monoclinic CdHgS2 (Cm)
functional: DFT-PBEsol
heat of formation: -0.42 eV/atom